[HISS] ZrTiAg2In2 (P-4m2): energy of mixing from ZrAgIn and TiAgIn in the F-43m structure = 12.04 meV/atom